Q: What does PET-MAD-S 1.6 (machine-learned potential) give for MgAg2 (space group #71)?
A: The lowest Γ-point phonon frequency excluding acoustic modes (imaginary reported as negative) is 107.3 cm-1.

Task: estimate the Tersoff (force field) result for SiGe (space group #40) (uniaxial strain ε = +0.8% along [100]).
Answer: lowest Γ-point phonon frequency excluding acoustic modes (imaginary reported as negative) 124.8 cm-1